First-principles data

When the reaction Ge-Se + HF → Ge-F + H-Se of one molecule with one Ge-Se bond in GeSe2 in non-crystalline form (precursor state, intact molecule beside a representative 2.37 Å bond in a 98° Ge–Se–Ge bridge, target Ge bound to 4 Se, departing Se to 2 Ge) is calculated with r2SCAN+rVV10 (remark: a learned potential made the glass), the Bader charge on Ge at the site of attack is 0.99 e, the Bader charge on the leaving Se atom is -0.50 e, the Bader charge q of the F from the incoming molecule is -0.79 e and the AIM charge on the hydrogen atom being transferred is 0.70 e.
When the reaction Ge-S + HCl → Ge-Cl + H-S of one molecule with one Ge-S bond in amorphous GeS2 (at one 2.27 Å bond picked as typical, with the attacked Ge bonded to 4 S, and the leaving S to 2 Ge at an angle of 82° to the bond, with the molecule beside it, before it reacts) is calculated with r2SCAN+rVV10 (remark: a learned potential made the glass), the Bader charge on Ge at the site of attack is 1.38 e, the Bader charge on the leaving S atom is -0.72 e, the Bader charge q of the Cl from the incoming molecule is -0.41 e and the AIM charge on the hydrogen atom being transferred is 0.33 e.